Calculated properties

At the r²SCAN+rVV10 level, the reaction Zn-O + H2 → Zn-H + H-O of one molecule with one Zn-O bond in amorphous phase of InGaZnO4 (transition state, typical 2.05 Å bond, attacked Zn [5 O], leaving O [2 In, 2 Zn, 94°, 101° and 118° to the bond]) (remark: a learned potential made the glass; reducing the cations instead may be far more favourable) shows a Bader atomic charge Q of the attacked zinc centre of 1.27 e, a Bader effective charge of the departing O atom of -1.21 e, a QTAIM charge of the molecule's attacking H atom of -0.20 e and a q_Bader(transferred H) of 0.20 e.